Calculated properties

alpha-Co2P2O7 (P21/c)
functional: r²SCAN+U
crystal density: 3.98 g/cc
energy relative to the most stable decomposition products: -14 meV/atom

Pt3Ge4 (R-3m)
functional: DFT (r2SCAN)
formation energy per atom: -0.37 eV/atom

ScZr2Co(021) surface (Pnma), NSP calculation
functional: DFT (r2SCAN)
E_vac − EF: 3.67 eV

Pr3Re2O10 (C2/m)
functional: r²SCAN+rVV10
volume: 12.9 Å³/atom

CeCoIn5 (P4/mmm)
functional: DFT (r2SCAN)
shear modulus: 41 GPa
Young's modulus of elasticity: 101 GPa

Zr4Zn3(10-13) surface (P6/mmm)
functional: DFT (r2SCAN)
E_surf: 1.75 J/m^2

Os3PtAl4 (Pmmm)
functional: DFT (r2SCAN)
formation energy per atom: -0.66 eV/atom

K2PdS2(011) surface (Immm)
functional: DFT (r2SCAN)
E_surf: 0.33 J/m^2

Sb2SiSe4 (R3m)
functional: the study of doping limits (r²SCAN+rVV10, against HSE06's band edges)
E_CBM − E_pin for n-type doping: 1.87 eV
p-type pinning energy relative to the VBM: 1.03 eV

HgZnS2 (R3m)
functional: hybrid DFT (HSE06)
calculated Eg^dir: 1.42 eV
calculated fundamental gap including spin–orbit effects: 1.41 eV

Ag8PbCd3Si4Te8Se8 (C2)
functional: r²SCAN+rVV10
net spin moment: 0.00 Bohr magnetons per atom

Mg4ZnSe5 (P3m1)
functional: an optimally tuned hybrid (PBE-based, with a spin-orbit correction)
calculated Eg^dir − Eg (optimally tuned hybrid): 0.00 eV